formula & symmetry & method & calculated band gap [eV] \\
\hline
Ba2SrWO6 & #12 & GW (G₀W₀@r²SCAN) & 4.80 \\
Li4RuSiO6 & C2 & hybrid DFT (HSE06) & 1.93 \\
Sr2MgNi3As4 & P-4m2 & DFT (r2SCAN) & 0.00 \\
Pu3V2N6 & #139 & hybrid DFT (HSE06) & 0.00 \\
KBa4(BO3)3 & #40 & DFT (r2SCAN) & 4.47 \\
SrNbV2O8 & #164 & hybrid DFT (HSE06) & 0.00 \\
Li3Mg2US6 & #12 & DFT (r2SCAN) & 1.54 \\
NaAuF5 & #2 & hybrid DFT (HSE06) & 3.64 \\
RuAsSe & #4 & DFT (r2SCAN) & 1.05 \\
Mg5PtAu2 & #55 & DFT (r2SCAN) & 0.00 \\
C15H13N3O5 & #2 & hybrid DFT (HSE06) & 2.67 \\
K2SeI6 & #87 & hybrid DFT (HSE06) & 1.77 \\